Si (Fd-3m), Ru on Si's site at the 90° Shockley partial, Burgers vector 1/6⟨112⟩, line along ⟨110⟩, glide plane (111), core structure: glide set, with the single-period reconstruction, one defect per 15.4 Å of line | r2SCAN | Ru nearest-neighbour distance at the dislocation core (q = 0) 2.23 angstrom | Loewdin partial charge of the ruthenium atom at the dislocation core, for overall defect charge 0 0.15 e | lowest-energy site to core center distance (q = 0) 1.7 angstrom | Voronoi excess volume, before segregation, of its most favourable core site at charge 0 1.1 %
silicon dangling bond back-bonded to three oxygen atoms near the interface of SiO2 with Si(001), 3.1 Å into the amorphous SiO2 from interface 1, total charge 0, reaction: Si• + HF → Si-F + H | LC-ωPBE (remark: one path at one site in one model; not checked against measurements) | relative energy of the initial state (zero: separated neutral dangling bond and HF gas molecule) -0.26 eV | transition-state energy relative to the isolated neutral dangling bond and gas-phase HF 0.67 eV | reaction energy from isolated reactants to isolated products -1.14 eV
interstitial O near the interface of Al2O3 on cation-terminated In0.5Ga0.5As(001), 0.7 Å into the In0.5Ga0.5As from interface 2, the lower cation-terminated (001) face of In0.5Ga0.5As against Al2O3, bonded to 1 Al + 1 Ga + 1 In at charge 0, bonded to 1 Al + 1 Ga at charge -2 | HISS (remark: one site in one model; one charge is only metastable; the defect moves or rebonds away from this site; not converged with the cell's size; the same calculation in HSE06 missed its lab check) | (0/-2) charge transition level above the VBM of In0.5Ga0.5As 0.89 eV
monoclinic gallium oxide, complex formed by a S substitutional on O and a vacancy on the Ga sublattice (S_{O}–V_{Ga}), 4 O around the Ga site (mean 1.84 Å) and 3 Ga around the O site (mean 1.87 Å), M = 0 μ_B for charge +3, 1 μ_B for charge +2 | DD-r2SCAN (remark: it has rearranged away from the named sites; the same atoms are lower as another defect; one charge is never the lowest (negative U)) | ε(+3/+2) − E_v 4.11 eV | E_c − ε(+3/+2) 1.44 eV
Pd(111) surface carrying 22.9 adsorbed oxygen atoms per nm², with no termination before adsorption, A = 0.79 nm² per surface cell | r2SCAN+rVV10 (remark: a rebuilt layer, which a real surface needn't reach; its electronic state is in doubt; r2SCAN+rVV10's magnetism here may be an artefact; this method missed its lab check on level shifts) | work function 6.27 eV | Φ(modified) − Φ(unmodified) 1.01 eV
amorphous Ta2O5 slab terminated with OH at an areal density of 4.7 nm⁻², etch step *Ta + *OH + HI(g) → *Ta-I + H2O(g) (HI turning OH into H2O), before the step the site Ta has bonds to O of 1.86, 1.90, 1.93, 1.97, 2.16 and 2.17 Å, 1.27 nm² slab cell | HSE06-D3(BJ)//r2SCAN+rVV10 (remark: not checked against measurements; a better way to the gas may need less; one patch of a glass that a learned potential made; the surface is metastable, as it has a lower form) | desorption energy E_des of the volatile product 0.14 eV
a-InGaZnO (In:Ga:Zn = 2:3:1), O atom (bonded to 2 Ga and 1 Zn; 3.08 Å from the defect) at an O vacancy holding one H (charge -1; as H on metal; the missing O was bonded to 1 In, 2 Ga and 1 Zn; nearest metals Ga at 1.6 Å, Ga at 1.8 Å, Zn at 2.5 Å, In at 2.8 Å and Ga at 3.3 Å) | HSE06 on r2SCAN geometries (remark: such values missed their lab check; a learned potential made the glass; metals trap two of the electrons, and in HSE06 such forms are almost never as stable as charge +1) | NQCC C_Q for ¹⁷O 5.19 MHz
monoclinic ZrO2(010) between TiN(001) electrodes with 5.5 more O per nm², Ti atom (bonded to 5 N at 2.07 to 2.16 Å; 2.2 Å from the defect's centre; 4.3 Å into the electrode from the electrode's other outer plane) at an N vacancy (4.3 Å into the electrode from the electrode's outer plane) in a stack | PBEsol ΔSCF on r2SCAN geometries (remark: atoms' shifts narrowly missed their lab check; one small model of the interface) | Ti 2p3/2 BE (vs. E_F, calibrated to one measured line) 455.24 eV | Ti 2p XPS chemical shift from the mean line of the electrode interior in the defect-free stack -0.25 eV | initial-state Ti 2p CLS vs. the mean electrode-interior line without the defect -0.31 eV | ΔE_B(Ti 2p), final-state component, with zero at the mean line inside the electrode of the defect-free stack 0.06 eV
α-cristobalite SiO2(101) surface with 4.9 single silanol groups per nm², loss peak (mostly the O-H stretch of weakly hydrogen-bonded OH bonded to Si; the lower in wavenumber of 2 such) in the infrared difference spectrum (after less before, reacting groups only, field normal to the surface, 20 cm-1 line width) of the step O-H* + Hf(OiPr)4 → O-Hf(OiPr)3* + iPrOH, A_cell = 1.6 nm² | r2SCAN+rVV10 (remark: such values missed their lab check in r2SCAN+rVV10; the product may have lower forms) | harmonic frequency ω 3695 cm^-1
adsorbate-free Co(0001), surface Co atom (bonded to 9 Co, and to S of the adsorbate; 0.1 Å above the adsorbate-free surface's top heavy atom; one of 3 alike) beside reacted SOCl2 (split into S (on Co), O (on Co) and 2 × Cl (on Co)), adsorbate coverage of 1.19 per nm² | r2SCAN+rVV10 (remark: other products may be lower) | minimum Co–Co bond length 2.41 angstrom | largest bond length d(Co–Co) 2.51 angstrom | Co(surface)-S(adsorbate) bond distance 2.21 angstrom
surface reaction Si3H8_ad → SiH3SiH2SiH2_ad + H_ad on Si-terminated NbSi2(10-12) in the presence of 5.2 coadsorbed I per nm², lateral cell area: 1.53 nm² | optB88-vdW//rev-vdW-DF2 (remark: the same calculation in rev-vdW-DF2 missed its lab check on clean surfaces' barriers; the layer rearranges into a higher form than its reference, and a lower one may exist; the surface itself rearranges; no saddle, as the path falls straight to the products) | highest energy on the proposed pathway, referenced to products adsorbed on separate slabs 0.82 eV
H diffusion along the coincidence interface of Ru(0001) with N-terminated WC-type TaN(0001), near-coincidence 16:13 cell, rotated through 13.9°, TaN layer under 2.2% and 2.2% in-plane strain | RPBE (remark: the same calculation in r2SCAN missed its lab check; an idealized interface) | relative stability of substitutional H (energy above the lowest-energy H state there) 0.00 eV | energy of the H interstitial relative to the lowest-energy H configuration there 0.03 eV
F/H-terminated AlN(10-10) surface, with one F atop every topmost Al and one H atop every topmost N, recoil ejection of N from the surface, N recoil perpendicular to and away from the surface, site 2.47 Å below the outermost atom, 4 N–Al surface bonds, cell area 0.93 nm², 0 K | r2SCAN (remark: not checked against measurements) | ΔE for removal of neutral N to infinity (all atoms frozen) 11.78 eV
Ta-doped anatase TiO2 (I41/amd) with 6.25% of the Ti sites substituted (1.8×10²¹ cm⁻³), periodically doped with neutral impurities, r2SCAN cell parameters from before doping, excluding SOC | LAK on r2SCAN geometries (remark: not checked against measurements) | penetration of the Fermi level into the conduction band of the impurity-free host with as many electrons in a uniform positive background 0.438 eV
a free-standing (001) film of 2 cation layers cut from monoclinic (P21/c) ZrO2, with 2 H2O taken up on each face per 27 Å² cell | one-shot HSE06 on r2SCAN+rVV10 orbitals and geometries (remark: the same calculation in r2SCAN+rVV10 missed its lab check; the bare film is only metastable) | average adsorption energy E_ads per H2O molecule, referenced to the clean slab (negative if favourable) -1.398 eV
rutile tin dioxide, Ir substitutional on Sn (Ir_{Sn}), charge +1, spin 1, about D2h symmetry, nucleus: Sn with 6 O at 2.05 to 2.15 Å, 3.73 Å from the atom with the most spin, mean of 4 alike | PBEsol on HSE06 geometries | net spin within the atom's Voronoi cell 0.003 electrons